DFT results

* cubic Hf₃Pt₃Sb₄ (space group I4̄3d, #220): r2SCAN distance to the next valence band 0.00 eV
* monoclinic Rb₂AsHCl₆ (space group Cm, #8): r²SCAN+rVV10 hole mass (at 11° from the normal to the ab plane) 1.3 m_e, hole mass (at 11° from a) 2.6 m_e, hole mass (along b) 7.0 m_e
* tetragonal HgCdGeSe₄ (space group I4̄, #82): r²SCAN + spin-orbit coupling valence split off energy 0.34 eV, valence spin splitting 0.00 meV, valence spin splitting coefficient α 0.19 eV Å, conduction spin splitting 0.00 meV
* tetragonal LaFeNiP₂ (space group I4̄m2, #119): r2SCAN (remark: metallic, and in good metals electrons carry most of the heat) bulk over shear modulus 1.93, longitudinal sound speed 5.34 km/s, transverse sound speed 2.96 km/s, mean sound speed 3.29 km/s, Debye temperature 385 K, minimum lattice thermal conductivity 0.97 W/(m K)